{"formula": "zirconium zinc antimonide (Zr6ZnSb2)", "sg": "P-62m", "xc": "DFT-PBEsol", "average volume per atom [Å³ per atom]": 21.3}